Simulation summary

TaNb14Ru (space group P4/mmm) by r2SCAN => ⟨V_Bader⟩(Ta) 19.1 Å3, ⟨V_Bader⟩(Nb) 17.3 Å3, ⟨V_Bader⟩(Ru) 20.9 Å3
Cs2CaSnF6 (space group Fm-3m) by r2SCAN => cesium 5p occupation number per atom 5.9, occupied Cs 5p band centre relative to the VBM -7.43 eV, tin 5s occupation number per atom 1.8, occupied Sn 5s band centre relative to the VBM -3.24 eV, tin 5p occupation number per atom 0.7, occupied Sn 5p band centre relative to the VBM -4.66 eV
Sc5SnS4 (space group I4/m) by r2SCAN => sulfur 3p occupation number per atom 4.8, DOS-weighted average of E − EF over occupied S 3p states -5.39 eV
Ca10Si6F (space group I-42m) by r2SCAN => plasma energy 0.85 eV, root mean square (RMS) electron velocity on the Fermi surface 1.09 ×10⁵ m/s, bulk resistivity × electron mean free path 83.2 ×10⁻¹⁶ Ω m², lowest Drude plasma frequency 0.82 eV, largest principal value of ωp 0.87 eV, product of resistivity and electron mean free path along the most favourable axis 80.3 ×10⁻¹⁶ Ω m²
HfNbAl (space group Imma) by r2SCAN => bare intraband plasma frequency ħω_p 3.90 eV, minimum unscreened plasma energy over polarizations 3.68 eV, lowest plasmon energy 18.16 eV, plasmonic figure of merit −ε′/ε″ at 633 nm 0.08, fraction of incident sunlight absorbed by an opaque specimen 39 %, luminous transmittance of a 10 nm thick film 20 %
Au6ZnGe2 (space group C2/m) by r2SCAN => real part of the relative permittivity at 633 nm -16, imaginary part of the relative permittivity at 633 nm 22
V2MnCoIr2Ga2 (space group P-4m2) by r2SCAN => on-site magnetic moment m_V 0.90 Bohr magnetons, on-site magnetic moment m_Mn -3.19 Bohr magnetons, on-site magnetic moment m_Co 1.63 Bohr magnetons
hexagonal ZrP (space group P63/mmc) by r2SCAN => modulus of rigidity (G) 86.0 GPa, tensile modulus 215 GPa, Poisson's ratio (μ) 0.25, density 5.42 g/cc, bulk modulus (K) 142 GPa, universal anisotropy index (5G_V/GR + KV/KR − 6) 0.53; vs measured: density 5.57 g/cm³ (β, X-ray)